Computed values

r2SCAN meta-GGA predicts that tetragonal MnPt2 in I41/amd (remark: doubtful: it includes the strain energy of another functional's geometry) has an E_f of -0.59 eV/atom.
r2SCAN meta-GGA gives monoclinic Mg2PbZnTe4 in Pm (uniaxial strain ∥ [100]: +1%) an atomic volume of 34.3 A^3/atom.
PET-OMAD-S (machine-learned potential) predicts that monoclinic W9Nb2 in C2/m (remark: without LO-TO splitting) has a top zone-centre optical mode of 234 cm⁻¹.
HSE06 hybrid DFT gives orthorhombic RhAu4 in Immm an average DOS within approximately ±0.2 eV of the Fermi level of 0.476 states/eV per atom.
PET-OMat-S (machine-learned potential) gives cubic Zr3InN in Pm-3m (-3% [001] uniaxial strain, lateral dimensions fixed) a strain energy per atom of 9.669 meV/atom and an applied uniaxial stress (σ > 0 for tension) of -5.994 GPa.
Measurements on TeCl4 (C2/c) find a density of 3 g/cm³ (298 K). r2SCAN+D3(BJ) gives tetragonal TeCl4 in I41/amd a ρ of 3.054 g/cc, an average nearest-neighbor distance ⟨dNN⟩ of 2.453 angstrom, an a of 14.90 angstrom, a lattice parameter c of 10.55 angstrom and a mean distance between the Cl site and its first-shell neighbors of 2.626 angstrom.
r2SCAN meta-GGA predicts that monoclinic HfMo3N4 in C2/m has an average DOS within approximately ±0.2 eV of the Fermi level of 0.327 states/eV per atom.
RPA@r2SCAN predicts that trigonal Pb2SnSSe2 in P-3m1 has an E_f of -0.57 eV/atom.